With r2SCAN, we obtain for the (100) surface of Pb4SnSSe4 (I4/m) (9.5 Å film) a conduction band minimum below the vacuum level of 3.54 eV. With r2SCAN+D3(BJ), we obtain for the (001) surface of RhAsS (#198) (thickness t = 14.4 Å) a conduction band minimum below the vacuum level of 4.75 eV. With HISS, we obtain for the (010) surface of RbTlCdSe2 (#12) (thickness t = 4.4 Å) a conduction band minimum below the vacuum level of 1.57 eV. With PBEsol, we obtain for the (010) surface of Sr2YTaO6 (#14) (thickness t = 11.7 Å) a conduction band minimum below the vacuum level of 2.13 eV. Calculations on the (110) surface of ZnV2O6 (#38) (thickness t = 3.7 Å) with vdW-DF-cx yield a conduction band minimum below the vacuum level of 5.05 eV. Calculations on a 2D sheet of NpI3 (#63) (2-layer-thick film) with rVV10+SOC yield a conduction band minimum below the vacuum level of 4.48 eV. Calculations on the (110) surface of Ca4O3F2 (#12) (thickness t = 12.6 Å) with PBEsol yield a conduction band minimum below the vacuum level of 1.52 eV. With PBEsol, we obtain for the (100) surface of NaO2Cl (#15) (thickness t = 14.5 Å) a conduction band minimum below the vacuum level of 2.67 eV. Calculations on a sheet of SnTeS4 (P2/m) (1 layer) with HSE06+D3 yield a conduction band minimum below the vacuum level of 4.86 eV. With HSE06, we obtain for the (100) surface of YInGaN3 (P21) (10.6 Å film) a conduction band minimum below the vacuum level of 3.94 eV. Calculations on the (010) surface of Ca2AlGeAs (#11) (thickness t = 12.7 Å) with PBEsol yield a conduction band minimum below the vacuum level of 3.27 eV. With PBEsol, we obtain for the (100) surface of BaCaCdAs2 (#36) (thickness t = 8.8 Å) a conduction band minimum below the vacuum level of 3.07 eV.